First-principles data

- Zr2WMo3N6 (P312): r2SCAN volume per atom 10.7 Å³ per atom
- NbTa3 (P4/mmm): LDA volume per atom 17.2 Å³ per atom
- Sc2ZnSb (Amm2): PET-OMAD-S (machine-learned potential) volume per atom 20.9 Å³ per atom
- Pt2Pd3Li (P4/mmm): r2SCAN volume per atom 14.4 Å³ per atom